DFT results

- MnFe$_{4}$Co$_{5}$ [P4/m]: r²SCAN formation energy per atom -0.2 eV atom⁻¹
- Nb$_{2}$ReO$_{3}$ [P4/mmm]: r²SCAN G-modulus 144 GPa, elastic modulus 368 GPa
- LuScGe$_{2}$ [Pmmn]: r²SCAN calculated VBM–CBM gap 0.0 eV
- Ru$_{2}$ZnIn$_{4}$Sn [P4$_{2}$/m], temperature: 600, bands: hse06, carriers: holes, doping: 19: phonons at Γ and the response to a field (r²SCAN) zero-frequency dielectric constant ε(0) given to AMSET 36.5, effective polar-mode energy E$_{po}$ 23 meV